Crystal & Symmetry & System & Functional & Result \\
\hline
trigonal NbMo₃N₄ & #156 & - & AM05 & density of states N(E) averaged over approximately EF ± 0.4 eV 0.370 states/eV per atom \\
hexagonal NbB₂ & - & Cᵢ[0] center, 24-atom cell, Nb-rich & r²SCAN & formation energy 6.42 eV \\